* titanium monosilicide (TiSi) (Pnma), Cr impurity, chemical-potential range limited by precipitation of the pure elements or by vacancies forming spontaneously, without other compounds as competing phases: RPBE on r²SCAN geometries (remark: not checked against measurements) Q_int (equilibrium, Ti-rich, from the most stable site) 3.84 eV, Q_int (equilibrium, Si-rich, from the most stable site) 4.45 eV